DFT results

Crystal; Symmetry; Case; Theory; Remark; Result
Nb2N; P-31m; Cu on N's site, the lowest of the inequivalent sites; RPBE on r2SCAN geometries; not checked against measurements; defect formation energy of dissolved Cu, chemical potentials set by bulk Cu and N2 5.47 eV
WC; P-6m2; Mn on C's site; RPBE on r2SCAN geometries; not checked against measurements; solution energy of Mn relative to bulk Mn and diamond 5.18 eV
Ti2AlC; No. 194; molybdenum at an interstitial site; DFT-r2SCAN; not checked against measurements; heat of solution of Mo from bulk molybdenum 2.23 eV
interstitial Pd in amorphous Ta2N; -; relaxed from the largest voids, mean over sites; RPBE on r2SCAN geometries; "not checked against measurements; a learned potential made the glass; the glass settled further at some sites"; heat of solution relative to bulk Pd -0.42 eV
extra Pb atom in porous OSG (SiCOH) with CH3:Si = 2:3; -; charge 0, mean over cells' lowest sites; DD-PBE0 on r2SCAN geometries; "not checked against measurements; the glass is a bond-switching model"; dissolution energy with respect to a free Pb atom -0.13 eV
added Cu atom in a-SiCN:H (H content 39 at.%); -; charge +2, Fermi level at mid-gap, mean over cells' lowest sites; HSE06 on r2SCAN geometries; "not checked against measurements; the glass is a bond-switching model; an electronic state is unsure; the glass settled further in some cells"; dissolution energy with respect to a free Cu atom 1.27 eV
H-containing amorphous SiBCN (8 at.% H, simulated as Si28B24N54C8H10); -; one He atom, at one cell's lowest site, centred 3 Å from the nearest atom of the undisturbed glass, closest contact He to H 3.01 Å; PBE0-D3(BJ) on r2SCAN+rVV10 geometries; "not checked against measurements; the glass is a bond-switching model"; energy of solution from the gas phase (negative if energetically favourable) -0.05 eV
interstitial Ru in amorphous Ga2O3; -; charge +2, Fermi level at mid-gap, mean over cells' lowest sites; DD-PBE0 on r2SCAN geometries; "not checked against measurements; a learned potential made the glass; charge or spin leaves the guest in some cells; an electronic state is unsure"; dissolution energy with respect to a free Ru atom -5.31 eV
hafnium nitride; No. 225; titanium-for-hafnium substitution; optB86b-vdW on r2SCAN geometries; not checked against measurements; heat of solution of titanium (references: bulk Ti and bulk Hf) 0.02 eV
amorphous SiO2 network; -; one N2 molecule, at one cell's lowest site, centred 3.22 Å from the nearest atom of the undisturbed glass, closest contact N to O 3.15 Å; PBE0-D3(BJ) on r2SCAN+rVV10 geometries; "not checked against measurements; a learned potential made the glass"; energy of solution from the gas phase (negative if energetically favourable) -0.32 eV
MoC; P-6m2; interstitial Ru; RPBE on r2SCAN geometries; not checked against measurements; heat of solution of Ru from bulk ruthenium 8.76 eV
Ru2Al3; No. 139; chlorine trapped by the ruthenium vacancy, Cl next to 4 Ru and 5 Al, one Al atom moved from its own site to a site of Ru, including the vacancy's formation, Cl taken from Cl2 gas, removed Ru referred to the pure element; DFT-r2SCAN; not checked against measurements; "solution energy without ZPE correction 3.87 eV; zero-point-corrected energy of solution ΔE_sol 3.91 eV"
amorphous Si28B6P4O75 (BPSG, 3 B : 2 P : 14 Si); -; one Cl2 molecule, at one cell's lowest site, centred 2.87 Å from the nearest atom of the undisturbed glass, closest contact Cl to O 2.40 Å; rev-vdW-DF2 on r2SCAN+rVV10 geometries; "not checked against measurements; the glass is a bond-switching model"; energy of solution from the gas phase (negative if energetically favourable) -0.25 eV
amorphous hydrogenated silicon carbonitride (a-SiCN:H) containing 21 at.% hydrogen (Si46N32C26H28 model); -; one NH3 molecule, at one cell's lowest site, centred 0.46 Å from the nearest atom of the undisturbed glass, closest contact H to N 1.43 Å; rev-vdW-DF2 on r2SCAN+rVV10 geometries; "not checked against measurements; the glass is a bond-switching model; bonds of the glass change; for the intact gas, which may also react with the glass; counted from a lower form of the glass"; energy of solution from the gas phase (negative if energetically favourable) -0.54 eV
NiSi; Pnma; Ga on Ni's site; optB86b-vdW on r2SCAN geometries; not checked against measurements; heat of solution of gallium (references: bulk Ga and bulk Ni) 2.68 eV
ditantalum nitride; No. 162; oxygen trapped by the tantalum vacancy, O next to 5 Ta and 2 N, including the vacancy's formation, O taken from H2O with release of H2, removed Ta referred to the pure element; r2SCAN+rVV10 on rescaled r2SCAN geometries; not checked against measurements; "solution energy without ZPE correction 1.68 eV; E_sol incl. r2SCAN ZPE 1.46 eV"
dititanium nitride; No. 136; silver at an interstitial site; optB86b-vdW on r2SCAN geometries; not checked against measurements; heat of solution of Ag from bulk silver 5.16 eV
interstitial Ru in amorphous Zn2SiO4; -; charge -1, Fermi level at mid-gap, mean over cells' lowest sites; r2SCAN+rVV10 on r2SCAN geometries; "not checked against measurements; a learned potential made the glass; charge or spin leaves the guest in some cells"; "heat of solution relative to bulk Ru 4.62 eV; dissolution energy with respect to a free Ru atom -2.05 eV"
a-SiO2 with OH:Si = 1:6 (Si36O75H6 cell); -; one triplet O2 molecule, at one cell's lowest site, centred 3.2 Å from the nearest atom of the undisturbed glass, closest contact O to O 3.13 Å; r2SCAN+rVV10; "not checked against measurements; the glass is a bond-switching model; the search can miss sites where the gas takes an electron or reacts"; "energy of solution from the gas phase (negative if energetically favourable) -0.33 eV; ZPE correction to the solution energy 0.02 eV"
MoSi2; I4/mmm; Ni on Si's site; optB86b-vdW on r2SCAN geometries; "not checked against measurements; may not be converged with the cell's size"; heat of solution of nickel (references: bulk Ni and bulk Si) 1.45 eV
zirconium disilicide; No. 63; hydrogen trapped by the zirconium vacancy, H next to 1 Si and 1 Zr, including the vacancy's formation, H taken from H2 gas, removed Zr referred to the pure element; PBEsol on rescaled r2SCAN geometries; not checked against measurements; solution energy without ZPE correction 4.12 eV
organosilicate glass (SiCOH) with CH2 as a quarter of its bridges (modelled as Si32C16O48H32); -; one Cl2 molecule, at one cell's lowest site, centred 2.85 Å from the nearest atom of the undisturbed glass, closest contact Cl to H 2.42 Å; r2SCAN+rVV10; "not checked against measurements; the glass is a bond-switching model; for the intact gas, which may also react with the glass"; "energy of solution from the gas phase (negative if energetically favourable) -0.53 eV; ZPE correction to the solution energy 0.02 eV"
trinickel aluminide; No. 221; chlorine at an interstitial site, most stable site, Cl next to 6 Ni, Cl taken from Cl2 gas; DFT-r2SCAN; "not checked against measurements; run without spin, though r2SCAN would give the crystal moments; the small cell strains the interstitial, raising its energy"; "solution energy without ZPE correction 4.11 eV; zero-point-corrected energy of solution ΔE_sol 4.17 eV"
one extra Ru atom in a BPSG network with three B and two P to every 14 Si; -; charge 0, mean over cells' lowest sites; HSE06 on r2SCAN geometries; "not checked against measurements; the glass is a bond-switching model"; dissolution energy with respect to a free Ru atom -1.52 eV
TiAlN2; I41/amd; interstitial H, most stable site, H taken from H2 gas; RPBE on rescaled r2SCAN geometries; not checked against measurements; "solution energy without ZPE correction 2.51 eV; E_sol incl. r2SCAN ZPE 2.66 eV"
interstitial Ru in amorphous AlN; -; charge +3, Fermi level at mid-gap, mean over cells' lowest sites; r2SCAN+rVV10 on r2SCAN geometries; "not checked against measurements; a learned potential made the glass; charge or spin leaves the guest in some cells"; "heat of solution relative to bulk Ru 5.38 eV; dissolution energy with respect to a free Ru atom -1.29 eV"
Nb; Im-3m; W on Nb's site; RPBE on r2SCAN geometries; not checked against measurements; heat of solution of W from bulk tungsten -0.05 eV
ruthenium aluminide; No. 221; silicon-for-aluminum substitution; RPBE on r2SCAN geometries; not checked against measurements; heat of solution of silicon (references: bulk Si and bulk Al) -0.36 eV
amorphous TiO2 network; -; one Ar atom, at one cell's lowest site, centred 2.3 Å from the nearest atom of the undisturbed glass, closest contact Ar to O 2.58 Å; PBE0-D3(BJ) on r2SCAN+rVV10 geometries; "not checked against measurements; a learned potential made the glass"; energy of solution from the gas phase (negative if energetically favourable) 1.28 eV
Mo2N; I41/amd; interstitial Si; DFT-r2SCAN; "not checked against measurements; the host's order may not be its lowest; the perfect host can distort, which makes this less sure; a lower, rearranged form of the interstitial may be missing; a lower, disordered structure isn't counted"; heat of solution of Si from bulk silicon 3.29 eV
interstitial La in amorphous TaN; -; relaxed from the largest voids, mean over sites; DFT-r2SCAN; "not checked against measurements; a learned potential made the glass"; heat of solution relative to bulk La -0.23 eV
WN; Pm-3m; interstitial Ru; DFT-r2SCAN; not checked against measurements; heat of solution of Ru from bulk ruthenium 1.71 eV